Calculated properties

Calculations on Ca substituting for Sr in Ba2SrTeO6 (R-3) (1 in 4) with DFT (LDA) yield a calculated largest spacing between adjacent energy levels near the Fermi level of 3.382 eV and a calculated energy gap between occupied and unoccupied states of 3.382 eV.
With DFT (r2SCAN), we obtain for the neutral Pt_i defect in PtSc6Sn2 (#157) (27-atom simulation cell) a D(E) averaged from about 0.4 eV below to about 0.4 eV above EF of 0.985 states/eV per atom.
Calculations on the (100) facet of PtTi5Zn2 (#139) (t_film = 9.5 Å) with hybrid DFT (HSE06) yield an E_vac − EF of 4.12 eV.
Calculations on the Ir_S defect (site 2 of 3) in S3Ti (#11) (1/24 substitution) with DFT (LDA) (remark: doubtful: it includes the strain energy of another functional's geometry) yield a substitution energy E_sub of 2.77 eV.